DFT results

OFR2 gives v_{Ir}[0] (4-fold site) in ScIr6Si4 [P-6m2] (supercell size: 33 atoms, reference: pure elements) (remark: doubtful: it includes the strain energy of another functional's geometry) a defect formation energy of 1.52 eV.
DFT-LDA predicts that In5AlAs6 [P31m] has a theoretical band gap of 0.00 eV.
DFT-LDA predicts that Co3AgCu3 (11-20) [R3m] (6.4 Å thin film) (remark: doubtful: it includes the strain energy of another functional's geometry) has a surface energy of 2.41 J/m².
GGA-PBEsol gives AlBNP [P3m1] a volume of 11.5 Å³ per atom.
HSE gives Ge_{Co}[0] (6-fold site) in Zr4Co7Ge6 [Im-3m] (simulation box of 34 atoms) a density of states within about 0.4 eV of the Fermi level of 0.512 states/eV per atom.
GGA-PBEsol predicts that Mn substituting for Ir in Mg2IrAl3 [R-3m] (1 in 8) has a density of states within about 0.4 eV of the Fermi level of 0.387 states/eV per atom, a spin polarisation near the Fermi level of -2.42 %, a net spin moment of the cell of 1.734 μB and a largest spin moment on one atom of 2.041 μB.
r2SCAN+D3(BJ) gives In_{Al} (7-fold site) in Mg2La3Al7 [R-3m] (1 in every 28 substituted) a density of states within about 0.4 eV of the Fermi level of 0.403 states/eV per atom.
r²SCAN gives Ir_{Sc}[0] in Y3ScIr4 [P4/mmm] (simulation box of 32 atoms) a density of states within about 0.4 eV of the Fermi level of 0.500 states/eV per atom.
Hartree-Fock predicts that Ir substituting for Si (4-fold site) in BaSi4O9 [P-6c2] (1 in 8) has a theoretical widest gap near the Fermi level of 11.71 eV and a theoretical gap between filled and empty levels of 11.71 eV.
PET-OMat-S (machine-learned potential) predicts that v_{Ni}[0] (site 5 of 7) in PtNi14Cu [Amm2] (supercell size: 48 atoms, reference: pure elements) has a defect formation energy of 1.51 eV.
MVS predicts that v_{Ti}[0] (next to 3 N) in Ti4BN2 [Cmcm] (simulation box of 42 atoms) has a density of states within about 0.4 eV of the Fermi level of 0.468 states/eV per atom.
HISS predicts that Rh5Ge2Si (100) [Pbam] (8.1 Å thin film) has a density of states within about 0.2 eV of the Fermi level of 0.508 states/eV per atom.